According to HSE06 on r²SCAN geometries, an O atom (bonded to 3 In and 1 Zn; 3.51 Å from the defect) at interstitial H (charge +1; as a hydroxyl; nearest metals In at 2.5 Å, In at 2.6 Å, In at 2.7 Å, Ga at 2.7 Å and Zn at 3.0 Å) in amorphous In-Ga-Zn oxide (In:Ga:Zn = 5:1:6) (remark: such values missed their lab check; a learned potential made the glass) has a quadrupole coupling C_Q of ¹⁷O of 3.99 MHz.
At the LAK on r²SCAN geometries level, an O atom (bonded to 3 Ga; 2.52 Å from the defect) at interstitial H (charge -1; as H on metal; nearest metals Ga at 1.7 Å, Zn at 1.8 Å, Ga at 2.8 Å, Ga at 3.0 Å and Ga at 3.1 Å) in a-InGaZnO (In:Ga:Zn = 1:4:1) (remark: such values missed their lab check; a learned potential made the glass; usually not the lowest form at this charge) shows a quadrupole coupling C_Q of ¹⁷O of 5.40 MHz.
According to LAK on r²SCAN geometries, an O atom (bonded to 2 Ga and 1 Zn; 3.44 Å from the defect) at an O vacancy with one H 3.9 Å away (charge -1; as H on metal; the missing O was bonded to 3 Ga; the metals nearest to the vacant site are Ga at 1.3 Å, Ga at 1.5 Å, Zn at 1.8 Å, Zn at 3.2 Å and Zn at 3.3 Å) in a-GaZnO (Ga:Zn = 1:1) (remark: such values missed their lab check; a learned potential made the glass; metals trap two of the electrons) has a quadrupole coupling C_Q of ¹⁷O of 3.70 MHz.
According to r2SCAN, an O atom (bonded to 3 In and 1 Zn; 3.58 Å from the defect) at an O vacancy (charge 0; the missing O was bonded to 1 In, 2 Ga and 1 Zn; nearest metals Ga at 1.8 Å, In at 1.8 Å, Zn at 2.5 Å, Ga at 2.5 Å and Ga at 3.5 Å) in a-InGaZnO (In:Ga:Zn = 3:2:1) (remark: such values missed their lab check; a learned potential made the glass) has a quadrupole coupling C_Q of ¹⁷O of 2.30 MHz and a field-gradient asymmetry η of 0.62.
At the HSE06 on r²SCAN geometries level, an O atom (bonded to 1 In and 2 Ga; 3.20 Å from the defect) at interstitial H (charge -1; as a hydroxyl; nearest metals Ga at 2.4 Å, In at 2.6 Å, Ga at 2.7 Å, Ga at 2.8 Å and Ga at 3.1 Å) in a-InGaO (In:Ga = 1:2) (remark: such values missed their lab check; a learned potential made the glass; metals trap two of the electrons, and in HSE06 such forms are almost never as stable as charge +1; includes a lasting rearrangement of the glass) shows a quadrupole coupling C_Q of ¹⁷O of 6.61 MHz.
At the LAK on r²SCAN geometries level, an O atom (bonded to 3 Ga; 2.38 Å from the defect) at interstitial H (charge -1; as H on metal; nearest metals Ga at 1.6 Å, Ga at 1.7 Å, Ga at 2.8 Å, Ga at 3.0 Å and Ga at 3.1 Å) in a-GaZnO (Ga:Zn = 5:1) (remark: such values missed their lab check; a learned potential made the glass; usually not the lowest form at this charge) shows a quadrupole coupling C_Q of ¹⁷O of 4.73 MHz.
According to LAK on r²SCAN geometries, an O atom (bonded to 1 In and 2 Ga; 3.44 Å from the defect) at an O vacancy holding two H (charge +2; as one H on metal and a hydroxyl; the missing O was bonded to 2 In and 1 Ga; nearest metals Ga at 1.8 Å, In at 2.3 Å, In at 2.9 Å, In at 3.7 Å and Ga at 3.7 Å) in a-InGaO (In:Ga = 1:1) (remark: such values missed their lab check; a learned potential made the glass) has a quadrupole coupling C_Q of ¹⁷O of 4.64 MHz.
According to LAK on r²SCAN geometries, an O atom (bonded to 3 In and 1 Zn; 3.29 Å from the defect) at an O vacancy (charge +2; the missing O was bonded to 1 In and 3 Zn; nearest metals Zn at 2.3 Å, In at 2.4 Å, Zn at 2.8 Å, Zn at 2.9 Å and Zn at 3.0 Å) in a-InZnO (In:Zn = 1:2) (remark: such values missed their lab check; a learned potential made the glass) has a quadrupole coupling C_Q of ¹⁷O of -2.50 MHz.
According to LAK on r²SCAN geometries, an O atom (bonded to 2 In and 2 Zn; 2.83 Å from the defect) at interstitial H (charge +1; as a hydroxyl; nearest metals In at 2.6 Å, In at 2.7 Å, In at 2.8 Å, Zn at 3.0 Å and In at 3.1 Å) in amorphous In-Zn oxide (In:Zn = 1:1) (remark: such values missed their lab check; a learned potential made the glass) has a quadrupole coupling C_Q of ¹⁷O of -1.89 MHz.
According to LAK on r²SCAN geometries, an O atom (bonded to 2 In and 1 Zn at 1.95 to 2.15 Å) in amorphous In-Zn oxide (In:Zn = 5:1) (defect-free, quenched sample 7) (remark: such values missed their lab check; a learned potential made the glass) has a quadrupole coupling C_Q of ¹⁷O of -3.19 MHz.
According to LAK on r²SCAN geometries, an O atom (bonded to 1 In, 1 Ga and 1 Zn; 3.10 Å from the defect) at an O vacancy holding one H (charge -1; as H on metal; the missing O was bonded to 1 In, 1 Ga and 1 Zn; nearest metals Zn at 1.7 Å, Ga at 1.7 Å, In at 2.3 Å, In at 2.8 Å and Zn at 3.2 Å) in a-InGaZnO (In:Ga:Zn = 2:1:3) (remark: such values missed their lab check; a learned potential made the glass; it may ionize in a larger cell; metals trap two of the electrons, and in HSE06 such forms are almost never as stable as charge +1; the sign means little, as η is near 1) has a quadrupole coupling C_Q of ¹⁷O of 5.32 MHz.
According to LAK on r²SCAN geometries, an O atom (bonded to 3 In and 1 Ga at 2.03 to 2.18 Å) in amorphous In-Ga oxide (In:Ga = 2:1) (defect-free, quenched sample 6) (remark: such values missed their lab check; a learned potential made the glass) has a quadrupole coupling C_Q of ¹⁷O of 2.97 MHz.
According to r2SCAN, an O atom (bonded to 1 In, 1 Ga and 1 Zn; 2.95 Å from the defect) at interstitial H (charge +1; as a hydroxyl; nearest metals Ga at 2.4 Å, Ga at 2.5 Å, Zn at 2.9 Å, In at 3.1 Å and Ga at 3.2 Å) in a-InGaZnO (In:Ga:Zn = 1:2:1) (remark: such values missed their lab check; a learned potential made the glass; the sign means little, as η is near 1) has a quadrupole coupling C_Q of ¹⁷O of 5.26 MHz and a field-gradient asymmetry η of 0.91.
According to r²SCAN with semicore states, an O atom (bonded to 2 In and 1 Ga at 1.91 to 2.05 Å) in a-InGaZnO (In:Ga:Zn = 2:3:1) (undefected host, quenched structure no. 4) (remark: such values missed their lab check; a learned potential made the glass) has a quadrupole coupling C_Q of ¹⁷O of 5.57 MHz.
According to HSE06 on r²SCAN geometries, an O atom (bonded to 2 In and 2 Zn; 2.49 Å from the defect) at an O vacancy with one H 3.5 Å away (charge -1; as H on metal; the missing O was bonded to 3 In and 1 Zn; the metals nearest to the vacant site are In at 1.9 Å, In at 2.2 Å, In at 2.2 Å, In at 2.4 Å and Zn at 2.9 Å) in a-InGaZnO (In:Ga:Zn = 4:2:3) (remark: such values missed their lab check; a learned potential made the glass; it may ionize in a larger cell; metals trap two of the electrons, and in HSE06 such forms are almost never as stable as charge +1; the sign means little, as η is near 1) has a quadrupole coupling C_Q of ¹⁷O of 3.06 MHz.
According to r2SCAN, an O atom (bonded to 1 In and 3 Zn; 2.45 Å from the defect) at an O vacancy with one H 3.0 Å away (charge -1; as H on metal; the missing O was bonded to 1 In and 3 Zn; the metals nearest to the vacant site are Zn at 1.4 Å, Zn at 1.5 Å, In at 2.1 Å, Zn at 2.5 Å and Zn at 3.2 Å) in a-InZnO (In:Zn = 1:3) (remark: such values missed their lab check; a learned potential made the glass; it may ionize in a larger cell; metals trap two of the electrons, and in HSE06 such forms are almost never as stable as charge +1) has a quadrupole coupling C_Q of ¹⁷O of -3.03 MHz and a field-gradient asymmetry η of 0.85.